[HSE06, as a correction to r2SCAN+rVV10] Ge7Se12F4(001) slab (I-4, tetragonal): ionization energy of the lowest-energy surface (HSE06) = 7.61 eV, EA (HSE06) = 5.49 eV
[DFT-r2SCAN] Ti2Ru3Sb (P-3m1, trigonal): shear modulus μ = 52 GPa, Young's modulus of elasticity = 145 GPa
[DFT-r2SCAN] KNa4CuP2 (R-3m, rhombohedral): magnetic moment per atom = 0.0 μ_B/atom
[DFT-r2SCAN] CaSc4O6 (C2/m, monoclinic): crystal density = 4.13 g/cc, energy relative to competing phases = 33 meV per atom, E_coh per atom = 6.69 eV atom⁻¹, D(EF) = 0.16 per eV per atom